We ran PBEsol ΔSCF on r2SCAN geometries on the S-vacancy pair (S_{N}–V_{N}) in AlN (charge 0, atom: N with 4 Al at 1.84 to 1.90 Å, 3.2 Å from the defect) (remark: such values missed their lab check) and found that its core-level N 1s binding-energy shift (relative to the perfect crystal) is -0.47 eV. We ran HSE06 ΔSCF on r2SCAN+rVV10 geometries on an N atom (bonded to N, and to Hf of the surface) of intact adsorbed N2O on OH-terminated amorphous HfO2 (6.7 OH nm⁻²) (surface coverage 0.84 nm⁻²) (remark: not checked against measurements; one small patch, and a learned potential made the glass; less sure, as electrons probably drifted into a level that the hole pulls down) and found that its core-level N 1s binding-energy shift (relative to N bonded to N in gaseous N2O) is -1.68 eV. We ran HSE06 ΔSCF on r2SCAN geometries on the Al-vacancy pair (Al_{Si}–V_{N}) in beta-Si3N4 (space group #176) (charge +2, on the N site with 3 Si at 1.73 Å, atom: N with 2 Si at 1.72 Å and 1 Al at 1.76 Å, 1.8 Å from the defect) (remark: such values missed their lab check) and found that its core-level N 1s binding-energy shift (relative to the same site in the perfect crystal) is 0.51 eV and its core-level N 1s binding-energy shift (relative to the mean over N's sites in the perfect crystal) is 0.61 eV. When an N atom (bonded to H and 2 C, and to Ir of the surface) of intact adsorbed pyrrole on (111) surface of iridium with 25% of its fcc hollows occupied by oxygen in a 2×2 superstructure (surface coverage 0.98 nm⁻²) is calculated with r2SCAN ΔSCF on r2SCAN+rVV10 geometries (remark: not checked against measurements; a bond of the surface opens), the core-level N 1s binding-energy shift (relative to N bonded to H and 2 C in gaseous pyrrole, after adding the adsorbate-free surface's work function) is -1.00 eV, the initial-state part of the N 1s shift (relative to N bonded to H and 2 C in gaseous pyrrole, after adding the adsorbate-free surface's work function) is 2.18 eV and the final-state (screening) part of the N 1s shift (relative to N bonded to H and 2 C in gaseous pyrrole, after adding the adsorbate-free surface's work function) is -3.18 eV.